First-principles data

## tetragonal Fe2B [I4/mcm], face: (2 1 1)
RPBE results
remark: on (211)
potential of zero charge in RPBE: -0.22 V
double layer's capacitance in RPBE: 19.7 μF/cm²

## WGe2 [I4/mmm]
RPBE results
remark: on (101)
potential of zero charge in RPBE: 0.00 V
double layer's capacitance in RPBE: 14.1 μF/cm²

## DyPd7Au4 [P4/mmm], face: (1 1 3)
RPBE results
remark: on (113)
potential of zero charge in RPBE: -0.34 V
double layer's capacitance in RPBE: 14.7 μF/cm²

## NiCd2In [P63/mmc], face: (1 0 2)
RPBE results
remark: on (10−12)
potential of zero charge in RPBE: -0.89 V
double layer's capacitance in RPBE: 17.8 μF/cm²

## In5Sn6 [C2/m], face: (1 0 -1)
RPBE results
remark: on (10−1)
potential of zero charge in RPBE: -0.89 V
double layer's capacitance in RPBE: 17.6 μF/cm²